Simulation summary

compound & space group & theory & result \\
\hline
Sc₅AuZn₄ intermetallic & P4/mmm & r²SCAN & interband imaginary permittivity ε″ at 0.5 eV 35; interband imaginary permittivity ε″ at 0.75 eV 19; interband imaginary permittivity ε″ at 1 eV 12; interband imaginary permittivity ε″ at 1.25 eV 15; interband imaginary permittivity ε″ at 1.5 eV 20; interband imaginary permittivity ε″ at 2 eV 14 \\
sodium indium gallium iodide (NaInGaI₃) & P2₁/m & r²SCAN+rVV10 & per-atom electron population of the occupied I(5p) states 5.3; occupied I 5p band center relative to the valence band maximum -2.62 eV \\